{"compound": "unmodified palladium (111)", "system": "ordered monolayer of the thiol C6H6S (R-SH → RS* + ½ H2, R = phenyl), surface density 5.09 molecules per nm², 2 in each cell", "method": "rev-vdW-DF2", "remark": "this kind of calculation missed its lab check; r2SCAN+rVV10's magnetism here may be an artefact; such changes were mostly too negative", "change in work function on coating [eV]": -2.25}
{"compound": "YF₃(010) plus one YF₃ unit", "system": "A = 1.66 nm² per surface cell", "method": "HSE06-D3(BJ)//r2SCAN+rVV10", "highest occupied level of the slab (relative to vacuum) [eV]": -10.44, "lowest unoccupied level of the slab (relative to vacuum) [eV]": -1.92}
{"compound": "zircon (ZrSiO₄)", "system": "fluorine–nitrogen complex (F_O–N_O), charge +1, spin 1/2, about Cs symmetry, nucleus: Zr with 6 O at 2.07 to 2.25 Å, 1 N at 2.22 Å and 1 F at 2.61 Å, 2.22 Å from the atom with the most spin", "method": "DD-PBE0 on HSE06 geometries", "quadrupole coupling eQVzz/h of ⁹¹Zr [MHz]": -47.7, "net spin on the atom (in its Voronoi cell) [electrons]": -0.005}
{"compound": "Cl-modified Si(100) (8.5 Cl atoms/nm² added to the clean p(2×2) buckled-dimer surface)", "system": "recoil ejection of Cl from the surface, topmost Cl, bonded to 1 surface Si atom, initial velocity along the outward normal, 1.18 nm² supercell, T = 0 K", "method": "r²SCAN", "length of its Cl-Si bond to the surface (before the kick) [Å]": 2.03, "Bader charge of the kicked Cl (before the kick) [e]": -0.73}
{"compound": "amorphous oxide of Ga and Zn in the atomic ratio 1:2", "system": "Zn atom (bonded to 3 O; to 4 O without the defect; 1.71 Å from the defect) at an O vacancy (charge 0; the missing O was bonded to 1 Ga and 3 Zn; nearest metals Zn at 1.6 Å, Zn at 1.7 Å, Ga at 1.8 Å, Zn at 2.3 Å and Zn at 3.5 Å)", "method": "r²SCAN", "remark": "not checked against measurements; a learned potential made the glass; with the core hole its sign may differ", "initial-state Zn 1s binding-energy shift (relative to its element's mean in the defect-free film) [eV]": 0.56, "initial-state Zn 1s binding-energy shift (relative to the same atom without the defect) [eV]": 0.33}
{"compound": "Mo(110) (clean)", "system": "band of the antisymmetric stretch of H bonded to B and Mo (mixed with the symmetric stretch of H bonded to B and Mo; one mode per cell) at the reacting site after the step BH3 → BH2* + H*, A_cell = 1.1 nm²", "method": "GGA-PBEsol", "remark": "not checked against measurements; the product may have lower forms", "infrared intensity (per cell, field normal to the surface) [km/mol]": 2.3}
{"compound": "the aqueous cleavage of the Ga-O bond of GaCl2(H2O)-OGa(OH)2(H2O) (a cluster model of Ga2O3) by HF2⁻", "system": "3 further explicit waters, etchant at 1 mol/L, a path on which the metal first binds the new group", "method": "PBE0-D3(BJ)/SMD//B3LYP-D4", "remark": "this method missed its lab check; the change with temperature is unreliable; another path, with a much lower barrier, may be taken instead; the metal has fewer neighbors than in many solids, so may react far more easily than its film; the metal may hold too few waters; ωB97M-V's barriers on metals are below measured ones; forms with a further bridge, which can be much lower, were left out", "log10 of the Eyring rate per bond in s⁻¹ (80 °C, 1 mol/L of etchant)": 7.2}
{"compound": "amorphous In-Zn oxide (In:Zn = 5:1)", "system": "O atom (bonded to 3 In and 1 Zn; 3.67 Å from the defect) at interstitial H (charge -1; as a hydroxyl; nearest metals Zn at 2.2 Å, In at 2.4 Å, In at 2.5 Å, In at 2.7 Å and In at 3.1 Å)", "method": "LAK on r2SCAN geometries", "remark": "such values missed their lab check; a learned potential made the glass; the structure isn't a minimum in HSE06; it may ionize in a larger cell; metals trap two of the electrons, and in HSE06 such forms are almost never as stable as charge +1; includes a lasting rearrangement of the glass", "quadrupole coupling C_Q of ¹⁷O [MHz]": 1.35}